crystal  space group  case  theory  magnetic moment [μB per atom]
orthorhombic MnCoCTe  Pmn2$_{1}$  -  PBEsol  0.56
rhombohedral GeCrTe$_{3}$  R-3  two-dimensional (2D) nanosheet, 2 layers  r2SCAN  0.60
HfVO$_{4}$ (hafnium vanadium oxide)  -  (010)-oriented slab, about 13 Å thick ({110} on the underlying tetragonal axes)  HSE06  0.17
trigonal cobalt chloride  P-3m1  two-dimensional (2D) nanosheet, 1 layer  revPBE  1.00
CoPd2Ni  Pmmm  -  r2SCAN  0.87
RuCoCuAl3  Amm2  (010) surface, 4.1 Å film  PBEsol  0.05
GdFe2Sb2  I4/mmm  (101) surface, 7.5 Å film  PBE  2.41
SmCd  Pm-3m  (110) surface, 5.5 Å film  PBEsol  3.24